DFT results

DFT-HSE06 gives BaC2 (space group P3121) a theoretical band-gap energy of 3.56 eV.

DFT-r2SCAN predicts that TaNi5Te2 (space group I4/mmm) has an E_f of -0.27 eV per atom.

DFT-r2SCAN gives Pd12Cu3Sb4 (space group P63/m) an E_f of -0.31 eV per atom.

DFT-r2SCAN predicts that Mo8N5 (space group P-4m2) has a theoretical band-gap energy of 0.00 eV.

r2SCAN, with faces that a learned potential relaxed and DFT didn't gives La3Al5O12 (space group Ia-3d) a nanoparticle formation energy ΔEf at a size of 5 nm, using slab models relaxed only with a machine-learned interatomic potential of -3.341 eV per atom.

DFT-r2SCAN gives Ca2HfZrO6 (space group R3) a volume of 13.1 A^3/atom.

r2SCAN+rVV10 gives Na3TaTe4 (space group Pmn21) an elastic shear modulus of 8 GPa and a Young's modulus of 21 GPa.

DFT (LDA) gives a hexagonal Hf2ScAuN2(20-21) slab (space group P6_3/mmc) a γ_surf of 1.97 J/m^2.